Simulation summary

crystal & space group & system & functional & result \\
\hline
Ca3Cu2Ga9 & Immm & Si substituting for Ga (6-fold site), 2.78% Si & r²SCAN & density of states within about 0.4 eV of the Fermi level 0.264 states/eV per atom \\
Yb5Cu2Cd & Fmmm, orthorhombic & - & HSE06 & density of states within about 0.4 eV of the Fermi level 0.483 states/eV per atom \\
Y2AlCo2Ir & C2/m, monoclinic & - & PBEsol & density of states within about 0.4 eV of the Fermi level 1.051 states/eV per atom; energy of mixing from Y2AlCo3 and Y2AlIr3 in the R-3m structure -23.86 meV/atom \\
Zr6VTe2 & P-62m, hexagonal & - & HSE12 & density of states within about 0.4 eV of the Fermi level 0.487 states/eV per atom \\
Ge2Si3C3 & Pm, monoclinic & - & r²SCAN & density of states within about 0.4 eV of the Fermi level 0.161 states/eV per atom \\
BaLaZn2Si2 & P-3m1, trigonal & - & LDA & density of states within about 0.4 eV of the Fermi level 0.549 states/eV per atom \\
Hf6Zr2Mn & P-62m, hexagonal & Ta_{Zr} center, 1/6 substitution & r²SCAN & density of states within about 0.4 eV of the Fermi level 1.061 states/eV per atom \\
Nb7Mo5 & Cmmm & - & optB88-vdW & density of states within about 0.4 eV of the Fermi level 0.829 states/eV per atom \\
AuSnBi & R3, rhombohedral & - & r²SCAN & density of states within about 0.4 eV of the Fermi level 0.453 states/eV per atom \\
TaRuCoZn & F-43m, cubic & - & BLYP & density of states within about 0.4 eV of the Fermi level 0.302 states/eV per atom \\
La2Ir3CuAl4 & C222 & - & HSE06 & density of states within about 0.4 eV of the Fermi level 0.568 states/eV per atom \\
V5P3 & P6_3/mcm, hexagonal & v_{V}^{0} center (15-fold site), 32-site supercell & HSE06 & density of states within about 0.4 eV of the Fermi level 0.558 states/eV per atom \\